LAK on r2SCAN geometries run on a-InGaZnO4 at a low density of 5.24 g/cm³, O atom (neighbours Ga at 1.78 Å (which has 4 O), Ga at 1.88 Å (5 O), Zn at 2.01 Å (4 O); 2.55 Å from the defect) at an O vacancy holding one H (charge -1; as H on metal; the missing O was bonded to 1 Ga and 2 Zn; nearest metals Zn at 1.6 Å, Ga at 1.7 Å, Zn at 2.1 Å, Zn at 2.8 Å and Zn at 3.7 Å) (remark: such values missed their lab check; a learned potential made the glass; it may ionize in a larger cell; metals trap two of the electrons, and in HSE06 such forms are almost never as stable as charge +1; the sign means little, as η is near 1) finished: quadrupole coupling C_Q of ¹⁷O = 3.57 MHz, field-gradient asymmetry η = 0.85